DFT results

Within G₀W₀@r²SCAN, MgSO4 in Cmcm (start: r²SCAN) is found to have a minimum direct G0W0 band gap (r2SCAN starting point) of 9.77 eV and a smallest vertical gap minus band gap by single-shot GW on r2SCAN orbitals of 0.08 eV. Sc2FeSi2 in C2/m (no spin) was studied in r2SCAN meta-GGA, where its ρ equals 4.17 g/cc, its atomisation energy per atom equals 5.11 eV/atom and its density of states at the Fermi level equals 0.609 per eV per atom.